First-principles data

PBE+SOC predicts that Ti (Im-3m) has a density of states within about 0.2 eV of the Fermi energy of 2.178 states/eV per atom and an average Fermi velocity of 3.115 10⁵ m/s.

PBEsol predicts that nickeline (nickel arsenide) (#194) (-2.4% biaxial strain in the (0001) plane, other dimensions held) has a density of states within about 0.2 eV of the Fermi energy of 0.530 states/eV per atom.

PBE gives ZrPtSiP (#129) a density of states within about 0.2 eV of the Fermi energy of 0.423 states/eV per atom.

PBE gives Ba2Pd4PSb3 (#99) a density of states within about 0.2 eV of the Fermi energy of 0.502 states/eV per atom.

LDA gives TaNiAl2 (#139) (at 4.5 GPa) a density of states within about 0.2 eV of the Fermi energy of 0.783 states/eV per atom and an average Fermi velocity of 2.761 10⁵ m/s.

LDA gives TiMoS2Te2 (#187) a density of states within about 0.2 eV of the Fermi energy of 0.660 states/eV per atom.

WC predicts that Mg2Al5 (I4/mmm) has a density of states within about 0.2 eV of the Fermi energy of 0.392 states/eV per atom.

PBE gives Na4PNF2 (#156) a density of states within about 0.2 eV of the Fermi energy of 0.192 states/eV per atom.

PBEsol predicts that a freestanding sheet of NbMoTe4 (+0.5% biaxial strain in its plane) has a density of states within about 0.2 eV of the Fermi energy of 0.378 states/eV per atom.

PBEsol gives LaMnFeGe2 (#119) (+4.5% uniaxial strain along [110], other dimensions held) a density of states within about 0.2 eV of the Fermi energy of 1.162 states/eV per atom, an electron spin polarization in an energy window around EF of -18.89 % and a maximum atom-resolved spin moment of 2.813 μ_B.

r2SCAN predicts that LuNbS4 (I-4m2) has a density of states within about 0.2 eV of the Fermi energy of 0.119 states/eV per atom.

LDA predicts that Ni6GeSi (P4/mmm) (+2% biaxial strain in the (001) plane) (remark: doubtful: the average over energy may be far from the value at the Fermi level itself, and can even change the other way) has a density of states within about 0.2 eV of the Fermi energy of 0.464 states/eV per atom.

PBE gives CrNbCSi (#160) (-0.8% biaxial strain in the (0001) plane) a density of states within about 0.2 eV of the Fermi energy of 0.881 states/eV per atom, an average Fermi velocity of 2.702 10⁵ m/s, an electron spin polarization in an energy window around EF of -16.33 % and a maximum atom-resolved spin moment of 0.435 μ_B.

r2SCAN+rVV10 gives GaBSb2 (#187) (remark: doubtful) a density of states within about 0.2 eV of the Fermi energy of 0.107 states/eV per atom.

AM05 predicts that Bi (bismuth) (#194) has a density of states within about 0.2 eV of the Fermi energy of 0.615 states/eV per atom, an average Fermi velocity of 11.55 10⁵ m/s and a relative total energy (R-3m phase taken as zero) of 92.94 meV atom⁻¹.

PBE predicts that HfZrVN3 (#44) (+2% biaxial strain in the (001) plane) has a density of states within about 0.2 eV of the Fermi energy of 0.439 states/eV per atom, an electron spin polarization in an energy window around EF of 22.37 % and a maximum atom-resolved spin moment of 1.219 μ_B.